Computed values

Task: estimate the AM05 result for CaRuO3 (calcium ruthenium oxide) in I4/mcm (constrained to the SrRuO3 lattice).
Answer: mean density of states in a window of roughly ±0.2 eV centred on E_F 0.790 states/eV per atom, near-E_F spin polarization -19.49 % and largest local magnetic moment (spin contribution) 0.801 μ_B

Task: estimate the DFT-LDA result for CrGe2S3 in Immm (-1.2% uniaxial strain along [001]).
Answer: mean density of states in a window of roughly ±0.2 eV centred on E_F 0.259 states/eV per atom, near-E_F spin polarization 99.85 % and largest local magnetic moment (spin contribution) 3.933 μ_B

Task: estimate the DFT-LDA result for BiVS4 (bismuth vanadium sulfide) in P-6m2 (ε_[1-100] = +1.2%, uniaxial).
Answer: mean density of states in a window of roughly ±0.2 eV centred on E_F 0.784 states/eV per atom, near-E_F spin polarization -26.90 % and largest local magnetic moment (spin contribution) 0.694 μ_B

Q: What does DFT (PBEsol) give for SrCaCo2O5 in Pmmm (-2.4% biaxial strain in the (001) plane, other dimensions held)?
A: The mean density of states in a window of roughly ±0.2 eV centred on E_F is 0.627 states/eV per atom, the near-E_F spin polarization is -84.27 %, the largest local magnetic moment (spin contribution) is 1.959 μ_B, the strain energy E_s is 15.88 meV per atom and the average in-plane stress (tensile positive) is -9.669 GPa.